At the r²SCAN+rVV10 level, Ho2O2Se (space group P-3m1) (remark: no self-trapped carrier was found) shows an E_ST(h⁺) of 0.00 eV.
According to DFT (r2SCAN), LuNaO6Ti2 (space group Pmc2_1, orthorhombic) has an E_ST(h⁺) of 0.63 eV and a self-trapped hole (STH) level above E_v of 1.75 eV.
According to r²SCAN+rVV10, CdAlSbS (space group R3m) (remark: no self-trapped carrier was found) has an E_ST(h⁺) of 0.00 eV.
According to DFT (r2SCAN), defect chalcopyrite ZnGa2Te4 (space group I-4) (remark: no self-trapped carrier was found) has an E_ST(h⁺) of 0.00 eV.